First-principles data

Formula	Symmetry	Case	Functional	Electron work function [eV]
Zn₂NbMg (110)	P4/mmm	thickness t = 4.1 Å	r²SCAN	3.60
Zn₂CuPd₆ (100)	Fmmm	thickness t = 4.0 Å	vdW-DF-cx	4.95
BiCuCa (101̄0)	P6̄2m	thickness t = 18.6 Å	r²SCAN	2.47
Sc4In2O	I4/mmm	(001) surface, 7.5 Å film	r2SCAN+D3(BJ)-ATM	3.67